First-principles data

Compound; Space group; Case; experiment; Functional; Remark; Average electron effective mass [mₑ]
KP3O8; C2/m; -; -; DFT (PBEsol); -; 0.74
C4OS5; Pc; at 4 GPa; -; r2SCAN+D3(BJ); -; 1.50
6H-SiC; -; under +0.75% shear between [1-100] and [11-20]; unstrained SiC (6H, P63mc): electron mass = 0.61 m_e; SCAN; doubtful; 0.52
ZnSiO3; Pnma; constrained to the ZnGeO3 lattice; -; DFT (PBEsol); -; 0.24
orthorhombic WO3; Pbcn; at 12 GPa; WO3 (P21/c) at ambient pressure: electron mass = 0.9 m_e (298 K, approximate value); HSE06 hybrid DFT; doubtful: the result may have an error that comes from the set-up or the analysis; 0.46
BaSb2Nb2O9; I4/mmm; -; -; r2SCAN+D3(BJ); -; 0.44
ZnBi2O6; Pnnm; -; -; DFT (PBEsol); doubtful: the gap is so narrow that the bands may be inverted; 1.73
Cu4In2Al2S6TeSe; P1; -; -; DFT (PBEsol); -; 0.12
SnGeSTe; Pm; +3% strain along the [010] axis, no transverse cell relaxation; -; TPSS; doubtful; 0.25
MgCoC4N4Se4; I-4; -; -; HISS; -; 1.25
Xe; Im-3m; -; -; LDA+SOC; -; 0.44
Y2PtZnO6; R-3; -; -; r2SCAN meta-GGA; -; 1.74